We ran PET-OMat-S (machine-learned potential) on the In_{Si} defect (4-fold site) in tetragonal Sr2Zn4GeSi3 [P-4m2, tetragonal] (on 1 of 12 sublattice sites) and found that its substitution energy is -0.17 eV. We ran BEEF-vdW on the Na_{Hf} defect in orthorhombic ordered Hf0.25Zr0.75Bi [Pmmn, orthorhombic] (on 1 of 4 sublattice sites) (remark: doubtful: it includes the strain energy of another functional's geometry) and found that its substitution energy is 0.77 eV. We ran MS-PBEl on the Pd_{Co} defect (site 1 of 2) in tetragonal Fe13Co2Ni [P4/mmm, tetragonal] (on 1 of 4 sublattice sites) (remark: doubtful: it includes the strain energy of another functional's geometry) and found that its substitution energy is 0.40 eV. We ran PET-OMat-S (machine-learned potential) on the Ga_{In} defect (site 5 of 6) in triclinic In6PAs2Sb3 [P1, triclinic] (on 1 of 12 sublattice sites) and found that its substitution energy is -0.17 eV.